DFT results

Q: What does r2SCAN on r2SCAN+rVV10 geometries give for a C atom (in C7H13N2Zr; bonded to 3 H and N; one of 2 alike) of the adsorbed product of the step O-Zr(C5H5)(NMe2)2* + NH3 → O-Zr(C5H5)(NH2)(NMe2)* + HNMe2 (earlier: ZrCp(NMe2)3 binds at O-H and loses NMe2 as HNMe2) on α-cristobalite SiO2(101) surface with 4.9 single silanol groups per nm² (areal coverage of 0.61 per square nanometer) (remark: the product may have lower forms)?
A: The Bader charge of C (ground state) is 0.43 e, the Bader charge of C (with the core hole, counting its charge) is -0.72 e and the adsorbate's gain of Bader electrons with the core hole (which overstates the charge transfer) is 0.09.

Task: estimate the r2SCAN on r2SCAN+rVV10 geometries result for a C atom (in C2H3O2; bonded to 2 O and C) of reacted acetic acid (split into C2H3O2 (on Hf) and H (on N)) on aminated (001) surface of monoclinic HfO2 with 3.8 bridging NH2 and 3.8 bridging OH groups per nm² (areal coverage of 0.95 per square nanometer) (remark: the surface is metastable, as it has a lower form; other products may be lower).
Answer: Bader charge of C (ground state) 1.64 e

Task: estimate the r2SCAN on r2SCAN+rVV10 geometries result for a C atom (bonded to 3 H and Si; C-Si 1.86 Å; one of 2 alike) of intact adsorbed SiMe3(NEt2) on Ru(0001)-(2×2) with 0.25 ML of O in hcp sites (areal coverage of 0.99 per square nanometer).
Answer: Bader charge of C (ground state) -0.72 e and range of the initial-state C 1s shifts over the like atoms (highest less lowest) 0.05 eV

Task: estimate the r2SCAN on r2SCAN+rVV10 geometries result for a C atom (in C13H17HfO; bonded to H, 2 C and Hf; C-C 1.41 to 1.42 Å, C-Hf 2.55 Å; one of 4 alike) of the adsorbed product of the step O-H* + Hf(MeCp)2Me(OMe) → O-Hf(MeCp)2(OMe)* + CH4 on hydroxylated α-Al2O3(0001), with 15.3 bridging OH per nm² (coverage 0.73 per nm²) (remark: the product may have lower forms).
Answer: Bader charge of C (ground state) -0.17 e, Bader charge of C (with the core hole, counting its charge) -1.29 e, adsorbate's gain of Bader electrons with the core hole (which overstates the charge transfer) 0.15 and range of the initial-state C 1s shifts over the like atoms (highest less lowest) 0.25 eV